Calculated properties

rev-vdW-DF2//r2SCAN+rVV10 predicts that the reaction O-Si(OEt)3* + H2O2 → O-Si(OEt)2(OOH)* + EtOH (co-reactant's ligand exchange; following O-H* + Si(OEt)4 → O-Si(OEt)3* + EtOH; the grafted Si is bonded to one O of the surface) on (101)-oriented alpha-cristobalite SiO2 with a silanol number of 4.9 OH/nm2 (all single silanols) (calculated in a cell of 1.63 square nanometers) (remark: not checked against measurements) has an adsorption energy before reaction (negative if bound) of -0.65 eV, a reaction energy (from the separated reactants to the separated products) of 0.46 eV, a reaction energy (from the separated reactants to the separated products, at the best site found) of 0.10 eV, a reaction energy (from the separated reactants to the adsorbed products, before desorption) of -0.37 eV and a desorption energy of the gaseous product of 0.83 eV. rev-vdW-DF2//r2SCAN+rVV10 predicts that the reaction Ge-H* + SiH2(NEt2)2 → Ge-NEt2* + SiH3(NEt2) (ligand's swap with surface hydrogen) on Ge(100)-2×1 with both atoms of every dimer capped by a single H (cell cross-section 1.28 nm² parallel to the surface) (remark: not checked against measurements) has an adsorption energy before reaction (negative if bound) of -0.58 eV, a reaction energy (from the separated reactants to the separated products) of 0.51 eV, a reaction energy (from the separated reactants to the adsorbed products, before desorption) of 0.04 eV and a desorption energy of the gaseous product of 0.47 eV. rev-vdW-DF2//r2SCAN+rVV10 gives the ligand transfer F* + Si(CH3)3(NMe2) → NMe2* + SiF(CH3)3, which hands NMe2 to a top Al atom (originally bonded to 2 O and 2 F) on amorphous Al2O3 surface with an F coverage of 7.2 nm⁻² (simulation cell with a 1.11 nm² cross-section parallel to the surface) (remark: not checked against measurements; one patch of a glass that a learned potential made; the surface is metastable, as it has a lower form) an adsorption energy before reaction (negative if bound) of -1.12 eV, a reaction energy (from the separated reactants to the separated products) of -0.09 eV, a reaction energy (from the separated reactants to the adsorbed products, before desorption) of -0.39 eV and a desorption energy of the gaseous product of 0.29 eV. rev-vdW-DF2//r2SCAN+rVV10 gives the etch step (*Si)3Si• + IF5(g) → (*Si)3SiF + IF4(g) (the dangling bond taking F from IF5) on Si(111), with one H on each top Si atom (1.15 nm² cell) (remark: not checked against measurements) an adsorption energy before reaction (negative if bound) of -0.55 eV and a reaction energy (from the separated reactants to the separated products) of -1.92 eV. ωB97M-V//r2SCAN+rVV10 predicts that the ligand transfer O* + BF3 → O-BF2* + F*, which hands F to a top Ga atom (originally bonded to 3 O) on clean (010) facet of β-Ga2O3 (simulation cell with a 1.37 nm² cross-section parallel to the surface) (remark: not checked against measurements; the surface is metastable, as it has a lower form) has an adsorption energy before reaction (negative if bound) of -2.53 eV and a reaction energy (from the separated reactants to the product) of -2.84 eV. r2SCAN+rVV10 gives the reaction N-H* + VCl4 → N-VCl3* + HCl (first ligand exchange) on β-Si3N4 (0001) surface with NH2 and NH densities of 6.0 and 6.0 nm⁻², respectively (cell cross-section 1.50 nm² parallel to the surface) (remark: not checked against measurements) an adsorption energy before reaction (negative if bound) of -1.01 eV. r2SCAN+rVV10 predicts that the ligand transfer F* + Ga(CH3)3 → CH3* + GaF(CH3)2, which hands CH3 to a top Zr atom (originally bonded to 6 F) on β-ZrF4 (100) surface (simulation cell with a 1.54 nm² cross-section parallel to the surface) (remark: not checked against measurements) has an adsorption energy before reaction (negative if bound) of -0.95 eV, a reaction energy (from the separated reactants to the separated products) of 1.01 eV, a reaction energy (from the separated reactants to the adsorbed products, before desorption) of -1.01 eV and a desorption energy of the gaseous product of 2.02 eV. rev-vdW-DF2//r2SCAN+rVV10 predicts that the ligand transfer F* + Hhfac → hfac* + HF, which hands hfac to the added Al atom (originally bonded to 5 F) on alpha-AlF3 (01-12) slab with one surplus AlF3 formula unit on the surface (simulation cell with a 1.92 nm² cross-section parallel to the surface) (remark: not checked against measurements) has an adsorption energy before reaction (negative if bound) of -1.50 eV, a reaction energy (from the separated reactants to the adsorbed products, before desorption) of 0.52 eV and a reaction energy (from the separated reactants to the separated products, in the surface's lowest form found) of -0.42 eV. HSE06-D3(BJ)//r2SCAN+rVV10 predicts that the reaction O-H* + Sn(OMe)4 → O-Sn(OMe)3* + MeOH (first ligand exchange) on hydroxylated rutile SnO2 (110) surface with terminal and bridging OH densities of 4.7 and 4.7 nm⁻² respectively (cell cross-section 1.29 nm² parallel to the surface) (remark: not checked against measurements; other bonds change too; sensitive to the slab's thickness) has an adsorption energy before reaction (negative if bound) of -1.96 eV, a reaction energy (from the separated reactants to the separated products) of -0.86 eV, a reaction energy (from the separated reactants to the adsorbed products, before desorption) of -1.46 eV and a desorption energy of the gaseous product of 0.60 eV. ωB97M-V//r2SCAN+rVV10 gives the etch step CH2F2(g) → CH2F (on 1 S) + F (on 1 Zn) (CH2F2 breaking its C-F bond) on zinc blende ZnS(110), unpassivated (simulation cell with a 1.22 nm² cross-section parallel to the surface) (remark: not checked against measurements) an adsorption energy before reaction (negative if bound) of -0.41 eV and a reaction energy (from the separated reactants to the product) of 0.14 eV. HSE06-D3(BJ)//r2SCAN+rVV10 predicts that the ligand transfer F* + Sn(acac)2 → acac* + SnF(acac), which hands acac to a top Sr atom (originally bonded to 7 F) on (111) facet of SrF2 (simulation cell with a 1.29 nm² cross-section parallel to the surface) (remark: not checked against measurements) has an adsorption energy before reaction (negative if bound) of -1.37 eV and a reaction energy (from the separated reactants to the separated products) of 0.10 eV. rev-vdW-DF2//r2SCAN+rVV10 predicts that the ligand transfer F* + HCl → Cl* + HF, which hands Cl to a top Hf atom (originally bonded to 6 F) on (-111) facet of HfF4 (simulation cell with a 1.78 nm² cross-section parallel to the surface) (remark: not checked against measurements) has an adsorption energy before reaction (negative if bound) of -0.33 eV, a reaction energy (from the separated reactants to the separated products) of 0.24 eV, a reaction energy (from the separated reactants to the adsorbed products, before desorption) of -0.05 eV and a desorption energy of the gaseous product of 0.29 eV. rev-vdW-DF2//r2SCAN+rVV10 gives the reaction Zn(CH3)2(g) → ZnCH3* + CH3* (dissociative adsorption) at two atoms of one trimer (bare As and bare As) on clean (2×2)-reconstructed GaAs(111)B surface (cell cross-section 1.66 nm² parallel to the surface) (remark: not checked against measurements) an adsorption energy before reaction (negative if bound) of -0.25 eV and a reaction energy (from the separated reactants to the product) of -0.64 eV. r2SCAN+rVV10 gives the reaction O-AlMeCl* + H2O → O-AlCl(OH)* + CH4 (co-reactant's ligand exchange; following O-H* + AlMe2Cl → O-AlMeCl* + CH4; the grafted Al is bonded to one O and one OH of the surface) on hydroxylated hexagonal La2O3(0001) (10.0 OH nm⁻²) (cell cross-section 1.20 nm² parallel to the surface) (remark: not checked against measurements) an adsorption energy before reaction (negative if bound) of -0.92 eV, a reaction energy (from the separated reactants to the separated products) of -1.55 eV, a reaction energy (from the separated reactants to the separated products, at the best site found) of -1.61 eV, a reaction energy (from the separated reactants to the adsorbed products, before desorption) of -1.72 eV and a desorption energy of the gaseous product of 0.17 eV. RPBE//r2SCAN+rVV10 gives the etch step (*GeH)(*Si)2Si(OH) + HCl(g) → (*Si)2SiCl(OH) + *GeH2 (HCl breaking the Si-Ge dimer bond) on Si0.5Ge0.5(100) in which every dimer has its Si capped by OH and its Ge by H, on alternate sides of the row (initial Si coordination: O at 1.66, Si at 2.35, Si at 2.37, Ge at 2.47 Å, lateral cell area 1.22 nm²) (remark: not checked against measurements; one random arrangement of the alloy) an adsorption energy before reaction (negative if bound) of -0.14 eV and a reaction energy (from the separated reactants to the product) of -0.36 eV. HSE06-D3(BJ)//r2SCAN+rVV10 predicts that the reaction O-H* + YCp3 → O-Y(C5H5)2* + CpH (first ligand exchange) on hydroxylated bixbyite Y2O3(111) surface with a bridging OH density of 3.1 nm⁻² (cell cross-section 1.94 nm² parallel to the surface) (remark: not checked against measurements) has an adsorption energy before reaction (negative if bound) of -1.85 eV, a reaction energy (from the separated reactants to the separated products) of -0.97 eV, a reaction energy (from the separated reactants to the separated products, at the best site found) of -1.11 eV, a reaction energy (from the separated reactants to the adsorbed products, before desorption) of -1.52 eV and a desorption energy of the gaseous product of 0.55 eV. rev-vdW-DF2//r2SCAN+rVV10 predicts that the reaction B(C2H5)3(g) + H* → B(C2H5)2* + C2H6(g) (exchange with a surface group; the molecule's C atom bonds to the surface group's H atom, and the rest of the molecule stays on the surface) at a surface N adatom on H-terminated InN(0001)-(2×2) with N adatoms (cell cross-section 1.30 nm² parallel to the surface) (remark: not checked against measurements) has an adsorption energy before reaction (negative if bound) of -1.29 eV, a reaction energy (from the separated reactants to the separated products) of -1.35 eV, a reaction energy (from the separated reactants to the adsorbed products, before desorption) of -1.61 eV and a desorption energy of the gaseous product of 0.26 eV. HSE06-D3(BJ)//r2SCAN+rVV10 gives the reaction O-H* + TiCl4 → O-TiCl3* + HCl (first ligand exchange) on amorphous HfO2 with 6.7 OH per nm² (1.19 nm² cell) (remark: not checked against measurements; one patch of a glass that a learned potential made) an adsorption energy before reaction (negative if bound) of -2.33 eV, a reaction energy (from the separated reactants to the separated products) of -1.05 eV and a reaction energy (from the separated reactants to the separated products, at the best site found) of -1.70 eV. rev-vdW-DF2//r2SCAN+rVV10 gives the reaction Si-H* + AlMe3 → Si-AlMe2* + CH4 (ligand exchange on a hydrogen-ended surface) on 4H-SiC(0001) with a monolayer of H bonded atop the surface Si atoms, one per Si (calculated in a cell of 0.98 square nanometers) (remark: not checked against measurements; on the hexagonally stacked one of this polytype's two terraces) an adsorption energy before reaction (negative if bound) of -0.39 eV, a reaction energy (from the separated reactants to the separated products) of -0.34 eV, a reaction energy (from the separated reactants to the adsorbed products, before desorption) of -0.48 eV and a desorption energy of the gaseous product of 0.13 eV. ωB97M-V//r2SCAN+rVV10 predicts that the reaction H2O(g) + Cl* → OH* + HCl(g) (exchange with a surface group; the molecule's H atom bonds to the surface group's Cl atom, and the rest of the molecule stays on the surface) at a surface Al atom on otherwise clean AlN(10-10) (a neighbouring N bears H, 1.23 nm² cell) (remark: not checked against measurements) has an adsorption energy before reaction (negative if bound) of 0.15 eV, a reaction energy (from the separated reactants to the separated products) of 0.69 eV, a reaction energy (from the separated reactants to the adsorbed products, before desorption) of -0.08 eV and a desorption energy of the gaseous product of 0.77 eV. HSE06-D3(BJ)//r2SCAN+rVV10 predicts that the ligand transfer F* + Zn(acac)2 → acac* + ZnF(acac), which hands acac to a top Zn atom (originally bonded to 4 F and 1 O) on fluorinated hexagonal wurtzite (P6_3mc) ZnO(10-10) with 11.9 F/nm² (simulation cell with a 1.34 nm² cross-section parallel to the surface) (remark: not checked against measurements; the surface is metastable, as it has a lower form) has an adsorption energy before reaction (negative if bound) of -1.50 eV, a reaction energy (from the separated reactants to the separated products) of 0.14 eV, a reaction energy (from the separated reactants to the adsorbed products, before desorption) of -1.64 eV, a desorption energy of the gaseous product of 1.78 eV and a reaction energy (from the separated reactants to the separated products, in the surface's lowest form found) of -0.08 eV. rev-vdW-DF2//r2SCAN+rVV10 predicts that the etch step *InCl + HCl(g) → *InCl-Cl + H (on 1 P), where Cl is shared with In (HCl splitting its H-Cl bond; once the site has reacted with 1 HCl) on InP(110) at zero adsorbate coverage (simulation cell with a 1.47 nm² cross-section parallel to the surface) (remark: not checked against measurements) has an adsorption energy before reaction (negative if bound) of -0.71 eV. r2SCAN+rVV10 gives the ligand transfer F* + TaCl5 → Cl* + TaFCl4, which hands Cl to a top Li atom (originally bonded to 5 F) on LiF(100) (1.18 nm² cell) (remark: not checked against measurements) an adsorption energy before reaction (negative if bound) of -1.40 eV, a reaction energy (from the separated reactants to the separated products) of -0.02 eV, a reaction energy (from the separated reactants to the adsorbed products, before desorption) of -1.19 eV and a desorption energy of the gaseous product of 1.18 eV. RPBE//r2SCAN+rVV10 gives the ligand transfer F* + SiBr4 → Br* + SiFBr3, which hands Br to a top In atom (originally bonded to 3 O and 3 F) on fluorinated bixbyite In2O3(111), with 3.4 F per nm² (1.78 nm² cell) (remark: not checked against measurements; the reagent may bind far more strongly at the surface's O) an adsorption energy before reaction (negative if bound) of 0.57 eV.